Simulation summary

crystal  system  functional  remark  result
all-(111) fcc Rh/rock-salt TiN/fcc Rh junction with 7 atomic planes of N-terminated TiN  written from the bottom layer up, lattice-matched with 9:7:9 surface cells, strains up to 1.2%, close-packed rows misoriented by 19° at the lower interface and 19° at the upper, upper lead a twin of the lower  r2SCAN  this method missed its lab check; an idealized interface; it has moments that may be an artifact  W_adh (TiN/upper Rh) 2.00 J/m2
the hcp Ru(0001) / C49 HfSi2(001) junction  listed from the bottom up, matched at 17:4 surface cells, strained by up to 1.8%, each crystal's close-packed rows turned from the last one's by 11°  RPBE  the same calculation in r2SCAN missed its lab check; an idealized interface  work of adhesion between lower ruthenium and upper HfSi2 3.06 J/m2
the fcc Rh(111) / 1 atomic plane of bcc Ta(110) / fcc Rh(111) junction  listed from the bottom up, matched at 11:9:11 surface cells, strained by up to 0.4%, each crystal's close-packed rows turned from the last one's by 5° then 5°, the two leads twinned  RPBE  the same calculation in r2SCAN missed its lab check; an idealized interface  thermodynamic work of adhesion, Ta/upper Rh interface 5.07 J/m2
rock-salt TiN(001) / bcc Mo(110) junction  sequence from the lowest layer up, 5:7 near-coincidence of surface cells, strains within 2.6%, 9° rotation between one crystal's close-packed rows and the next's  PBEsol  the same calculation in r2SCAN missed its lab check; an idealized interface  work of adhesion between TiN (bottom) and Mo (top) 2.91 J/m2
B20 CoSi(001) / 7 atomic planes of Ta-terminated rock-salt TaN(111) / B20 CoSi(001) junction  layers given from bottom to top, coincidence supercell of 5:12:5 surface cells, strain ≤ 2.7%, close-packed directions rotated by 7° then 7° from one crystal to the next  RPBE  the same calculation in r2SCAN missed its lab check; an idealized interface  adhesion work between TaN and the top CoSi 3.73 J/m2
fcc Cu(111)/rocksalt TiC(001)/fcc Cu(111) heterostructure with a TiC thickness of 4 atomic planes  bottom-up layer order, 5:3:5 surface meshes in the common cell, largest strain 1.8%, in-plane misorientation of close-packed rows 14° between layers 1 and 2 and 14° between layers 2 and 3, crystal axes of the two leads aligned  RPBE  the same calculation in r2SCAN missed its lab check; an idealized interface  W_adh (TiC/upper Cu) 1.50 J/m2
Mo(110)/TaN(001)/Mo(110) stack (bcc Mo, 4 atomic planes of rocksalt TaN)  layers given from bottom to top, coincidence supercell of 7:5:7 surface cells, strain ≤ 0.9%, close-packed directions rotated by 9° then 9° from one crystal to the next  PBEsol  the same calculation in r2SCAN missed its lab check; an idealized interface  W_adh (TaN/upper Mo) 3.59 J/m2
coincidence interface of B20 CoSi(001) with TiN(001)  coincidence-site match of 4:9 surface cells, θ = 0°, TiN strain -2.4%, -2.4%  RPBE  the same calculation in r2SCAN missed its lab check; an idealized interface; the interface was relaxed in a higher electronic state; its electronic or magnetic state is unsure  work of adhesion (W_adh) 0.73 J/m2
bcc Mo(110) / Al3-terminated C15 Al2La(111) junction  bottom layer first, 12 lower to 3 upper surface cells, strain at most 2.7%, close-packed rows parallel  RPBE  the same calculation in r2SCAN missed its lab check; an idealized interface  work of adhesion between lower molybdenum and upper Al2La 3.16 J/m2
the hcp Ru(0001) / fcc Ir(111) junction  listed from the bottom up, strained by up to 0.3%, each crystal's close-packed rows turned from the last one's by 22°  RPBE  the same calculation in r2SCAN missed its lab check; an idealized interface  work of adhesion between lower ruthenium and upper iridium 3.94 J/m2
the bcc Ta(110) / C11b MoSi2(110) junction  listed from the bottom up, matched at 7:3 surface cells, strained by up to 1.6%, each crystal's close-packed rows turned from the last one's by 6°  r2SCAN  this method missed its lab check; an idealized interface  work of adhesion between lower tantalum and upper MoSi2 4.42 J/m2
Cu(111) under a methylated silica monolayer that faces it with 4 methyl groups per Si8O12 cell  low-k model surface  RPA  not checked against measurements; an idealized interface; sensitive to the k-points  work of adhesion (W_adh) 0.102 J/m2